Compound & Symmetry & Case & Functional & Remark & Result \\
\hline
CaY2Pt3 & No. 123 & - & vdW-DF2 & - & electronic DOS in a window of about ±0.2 eV centered on the Fermi energy 0.476 states/eV per atom \\
HfPd4Al3 & No. 166 & -1% biaxial strain in the (0001) plane & DFT (r2SCAN) & - & relative change in the (0001) interplanar spacing 1.275 % \\
LaMnTiSi2 & No. 119 & - & DFT (r2SCAN) & doubtful & incompressibility 92 GPa \\
CaNaAuGeS4 & No. 5 & - & hybrid DFT (HSE06) & - & calculated direct band gap 2.643 eV; mh* (harmonic average over directions) 0.840 mₑ \\
Co4PtNi3 & No. 12 & - & MACE-MPA-0 (machine-learned potential) & - & formation energy per atom 0.0 eV/atom \\
NbSiSe & No. 129 & +1.6% biaxial strain in the (001) plane & DFT-LDA & - & electronic DOS in a window of about ±0.2 eV centered on the Fermi energy 0.460 states/eV per atom \\
ScPtCoCu & Pmmm & - & PBEsol+SOC & - & electronic DOS in a window of about ±0.2 eV centered on the Fermi energy 0.908 states/eV per atom; maximum atom-resolved spin moment 0.708 Bohr magnetons; magnitude of the largest atomic orbital magnetic moment 0.042 Bohr magnetons \\
ordered In0.75Ga0.25Te0.75Se0.25 & No. 8 & - & PET-OMAD-S (machine-learned potential) & without LO-TO splitting & highest-frequency Γ mode without LO–TO splitting 135 cm^-1 \\